| compound | symmetry | functional | vF (rms) [10⁵ m/s] | ωp,a [eV] | plasma frequency along the b axis [eV] | plasma frequency for light polarized along c [eV] |
|---|---|---|---|---|---|---|
| CaAl3 | P63/mmc | r²SCAN | 5.48 | 4.07 | 4.07 | 4.48 |